{"compound": "α-cristobalite SiO2(101) with single silanols (one OH per surface Si) at 4.9 per nm²", "system": "reaction OH* + EtSH → SEt* + H2O (surface group's replacement), 1.63 nm² cell", "method": "ωB97M-V//r²SCAN+rVV10", "remark": "not checked against measurements", "activation barrier (from the adsorbed state) [eV]": 1.74, "transition-state energy (relative to the separated reactants) [eV]": 1.13, "reverse barrier (from the adsorbed products) [eV]": 1.24}
{"compound": "InGaZnO4 with an amorphous structure", "system": "reaction In-O + H2O → In-OH + H-O of one molecule with one In-O bond, at one 2.12 Å bond picked for a low transition state, with the attacked In bonded to 6 O, and the leaving O to 1 Zn and 2 In at angles of 116° and 138° to the bond", "method": "rev-vdW-DF2 on r²SCAN+rVV10 geometries", "remark": "barely checked against measurements; a learned potential made the glass; other bonds change too; probably about 0.2 eV too low, to judge by coupled cluster on molecules; the search is unsure in glasses with a metal; includes the molecule's move from another atom, where it may react more easily; the attacked bond doesn't fully break", "activation barrier (from the molecule's lowest state beside the bond) [eV]": 0.09}
{"compound": "otherwise clean Si(001)-(2×1) surface", "system": "reaction H* + H* → H2(g) (recombinative desorption) at the two atoms of one dimer (Si-H and Sn-H), 2.36 nm² cell", "method": "RPBE//r²SCAN+rVV10", "remark": "r2SCAN+rVV10 missed its lab check on barriers; the surface rearranged as it relaxed", "activation barrier [eV]": 1.39, "reverse barrier (from the adsorbed products) [eV]": 0.55}
{"compound": "Si(111) with a single hydrogen atom chemisorbed on each first-layer silicon atom", "system": "etch step (*Si)3SiBr + HBr(g) → (*Si)2SiBr2 + *SiH (HBr breaking the Si-Si back bond), 1.15 nm² cell", "method": "rev-vdW-DF2//r²SCAN+rVV10", "remark": "r2SCAN+rVV10 missed its lab check on barriers; a higher saddle may lie on the way; a lower path may exist; other bonds change too", "activation barrier (from the adsorbed state) [eV]": 1.81, "transition-state energy (relative to the separated reactants) [eV]": 1.60, "reverse barrier (from an intermediate) [eV]": 1.52}
{"compound": "InP(100)-(2×2), ending in P dimers with one H each", "system": "etch step *In + *PH + HF(g) + NH3(g) → *In-F + *PH-H + NH3(g) (HF splitting its H-F bond over In and PH, with NH3 as the proton's relay), 1.39 nm² cell", "method": "HSE06-D3(BJ)//r²SCAN+rVV10", "remark": "not checked against measurements", "activation barrier (from the adsorbed state) [eV]": 0.94, "transition-state energy (relative to the separated reactants) [eV]": -0.21, "reverse barrier (from the adsorbed products) [eV]": 0.44}
{"compound": "bare Pt(111)", "system": "reaction Mo(NMe2)4 → C8H23MoN4* + H* (by C-H scission; Mo(NMe2)4 = tetrakis(dimethylamido)molybdenum), 1.07 nm² cell", "method": "optB88-vdW//r²SCAN+rVV10", "remark": "r2SCAN+rVV10 missed its lab check on barriers", "activation barrier (from the adsorbed state) [eV]": 0.83}
{"compound": "clean Cu(111)", "system": "reaction RuCp2 → Ru(C5H5)* + C5H5* (dissociative adsorption), 0.88 nm² cell", "method": "rev-vdW-DF2//r²SCAN+rVV10", "remark": "r2SCAN+rVV10 missed its lab check on barriers; a higher saddle may lie on the way; the saddle covers only a later part of the step; the saddle covers only part of the step", "activation barrier (from the adsorbed state) [eV]": 1.40, "transition-state energy (relative to the separated reactants) [eV]": 0.84, "reverse barrier (from an intermediate) [eV]": 0.96, "overall barrier (largest rise from any state to a later one) [eV]": 1.40}
{"compound": "otherwise H-terminated Si(001)-(2×1)", "system": "reaction Si2H5* + H* → SiH2* + SiH4(g) (elimination from an adsorbed fragment; the group's SiH3 leaves with the other site's H) at neighbouring atoms of two dimers in one row (Ge-Si2H5 and Ge-H), 2.36 nm² cell", "method": "HSE06-D3(BJ)//r²SCAN+rVV10", "remark": "not checked against measurements", "activation barrier [eV]": 2.32, "reverse barrier (from the adsorbed products) [eV]": 1.50}
{"compound": "H-terminated Ge(100)-(2×1), one H per surface dimer atom", "system": "reaction Ge-H* + SiMe3(NMe2) → Ge-NMe2* + SiHMe3 (SiMe3(NMe2) = (dimethylamino)trimethylsilane), 1.28 nm² cell", "method": "HSE06-D3(BJ)//r²SCAN+rVV10", "remark": "r2SCAN+rVV10 missed its lab check on barriers", "activation barrier (from the adsorbed state) [eV]": 1.57, "transition-state energy (relative to the separated reactants) [eV]": 0.98}
{"compound": "otherwise H-covered GaN(0001)", "system": "reaction NH3(g) + CH3* → NH2* + CH4(g) (exchange with a surface group; the molecule's H atom bonds to the surface group's C atom, and the rest of the molecule stays on the surface) at a surface In atom next to Ga, H on three top atoms in four, a neighbouring Ga bears H, 1.05 nm² cell", "method": "ωB97M-V//r²SCAN+rVV10", "remark": "not checked against measurements", "activation barrier (from the adsorbed state) [eV]": 1.66, "transition-state energy (relative to the separated reactants) [eV]": -0.27, "reverse barrier (from the adsorbed products) [eV]": 0.94}
{"compound": "a-Si3N4 surface bearing 4.3 NH2 groups and 4.3 NH groups per nm²", "system": "reaction N-H* + Hf(NEtMe)4 → N-Hf(NEtMe)3* + HNEtMe (Hf(NEtMe)4 = tetrakis(ethylmethylamido)hafnium) at a full inhibitor layer of acetic acid (bound by AcOH + NH2* → C2H3O2* + NH3; 4.3 per nm²), less one molecule per cell,, 1.16 nm² cell", "method": "ωB97M-V//r²SCAN+rVV10", "remark": "not checked against measurements; crowded by its periodic images; its edge-sharing tetrahedra may be unusually reactive; one patch of a glass that a learned potential made; the slab has a lower form", "activation barrier (from the adsorbed state) [eV]": 1.35}
{"compound": "a-Al2O3 (7.2 OH/nm²)", "system": "reaction [C6H6N]* + MoOCl4 → Cl* + [C6H6N]MoOCl3 at a full inhibitor layer of aniline (bound by aniline + OH* → C6H6N* + H2O; 4.5 per nm²), 1.11 nm² cell", "method": "r²SCAN+rVV10", "remark": "not checked against measurements; a higher saddle may lie on the way; from a constrained structure, not a true saddle; one patch of a glass that a learned potential made; the adsorbed precursor is ionized, so this holds only at about one per cell; the constraint may raise the top; the slab has a lower form", "activation barrier (from the adsorbed state) [eV]": 3.42}
{"compound": "clean Si(001)-2×1, with its top layer of Sb", "system": "reaction In (adatom) + Sb (top layer) → In (top layer) + Sb (adatom) (an adatom's exchange into the top layer), 2.36 nm² cell", "method": "rev-vdW-DF2//r²SCAN+rVV10", "remark": "not checked against measurements; its electronic state is in doubt", "activation barrier [eV]": 1.29, "reverse barrier (from an intermediate) [eV]": 0.37}
{"compound": "(2×1)-O/Mo(110) with 1/2 ML of O at 3-fold sites", "system": "reaction TiCl4 → TiCl3* + Cl* (dissociative adsorption), 1.12 nm² cell", "method": "r²SCAN+rVV10", "remark": "this method missed its lab check on barriers; a higher saddle may lie on the way; the saddle covers only a later part of the step", "activation barrier (from the start of the path) [eV]": 0.02, "transition-state energy (relative to the separated reactants) [eV]": -2.09, "reverse barrier [eV]": 0.44}
{"compound": "a-Si2N2O (NH2: 1.7 nm⁻², OH: 3.4 nm⁻², NH: 3.4 nm⁻²)", "system": "reaction O-H* + Si3H8 → O-SiH(SiH3)2* + H2, 1.18 nm² cell", "method": "HSE06-D3(BJ)//r²SCAN+rVV10", "remark": "r2SCAN+rVV10 missed its lab check on barriers; its edge-sharing tetrahedra may be unusually reactive; one patch of a glass that a learned potential made; the slab has a lower form", "activation barrier (from the adsorbed state) [eV]": 1.47, "transition-state energy (relative to the separated reactants) [eV]": 0.74}
{"compound": "bare TiN(100)", "system": "reaction MoCp2H2 → C10H11Mo* + H* (by C-H scission, with the H going to the surface's N; MoCp2H2 = bis(cyclopentadienyl)dihydridomolybdenum), 1.16 nm² cell", "method": "RPBE//r²SCAN+rVV10", "remark": "r2SCAN+rVV10 missed its lab check on barriers; a higher saddle may lie on the way; crowded by its periodic images; the adsorbed molecule has a nearly broken bond", "activation barrier (from the adsorbed state) [eV]": 1.38}